Calculated properties

half-Heusler TiPtGe (F$\bar{4}$3m, cubic); DFT (r2SCAN); magnetization M: 0.0 μ_B/atom
Ag4IrO4 (I4/m); DFT (r2SCAN); magnetization M: 0.0 μ_B/atom